Calculations on the (010) facet of cotunnite (lead(II) chloride) [Pnma, #62] (t$_{film}$ = 9.0 Å) with DFT (LDA) yield an ionization energy of 7.30 eV.